tetragonal CuPdCo2O (space group P4/mmm)
functional: LDA (VWN)
net magnetization: 0.54 μ_B/atom